Calculations on trigonal K3TlBe2F8 in P-3m1, #164 with DFT (r2SCAN) yield a shortest Be–F distance of 1.52 Å, a shortest K–F distance of 2.45 Å and a shortest Tl–F distance of 2.70 Å. With r²SCAN+rVV10, we obtain for C5H22B11NSn in P-1 a Sn 5p electron count per atom (filled states) of 1.7, a centroid of the occupied Sn 5p PDOS (E_VBM = 0) of -1.96 eV, a B 2p electron count per atom (filled states) of 2.4, a centroid of the occupied B 2p PDOS (E_VBM = 0) of -2.63 eV, a C 2p electron count per atom (filled states) of 3.1 and a centroid of the occupied C 2p PDOS (E_VBM = 0) of -4.40 eV. With hybrid DFT (HSE06), we obtain for monoclinic C7H2Br2FN in P21/c, #14 a computed minimum direct energy gap of 4.16 eV and a bandgap calculated with spin–orbit coupling (SOC) of 4.14 eV. Calculations on orthorhombic Sc3Rh4P4 in Immm, #71 with DFT (r2SCAN) yield a K0 of 180 GPa. Calculations on orthorhombic RaSrMgP2 in Cmc21, #36 with r²SCAN+rVV10 shifted to the HSE06 gap yield a computed absorption onset relative to the band gap of 0.31 eV, a threshold energy for direct absorption of 10 per micrometer of 2.60 eV, a linear absorption coefficient (direct transitions, 589 nm) of 2.2 per μm and a theoretical maximum power conversion efficiency of a 0.5 μm thick solar cell from direct absorption of 20.2 %. Calculations on monoclinic SrMnHfN3 in P21/m, #11 with DFT (r2SCAN) yield a magnetic moment per atom of 0.00 μB/atom. With r²SCAN+U, we obtain for trigonal CoPtRuO6 in P-31c, #163 (remark: metallic, and in good metals electrons carry most of the heat) a bulk/shear modulus ratio of 2.22, a compressional wave velocity of 5.45 km/s, a shear sound velocity of 2.89 km/s, a Debye velocity of 3.23 km/s, a Debye temperature θD of 437 K and a glass limit of κ_lat of 1.3 W m-1 K-1. With DFT (r2SCAN), we obtain for tetragonal CaLaAg2 in P4/mmm, #123 a size of the La NMR quadrupolar coupling CQ of 26.2 MHz, a highest nuclear quadrupole resonance frequency of lanthanum of 5.61 MHz, an electric field gradient Vzz at Ag of -0.93 ×10²¹ V/m² and a (Vxx − Vyy)/Vzz at the Ag site of 0.00.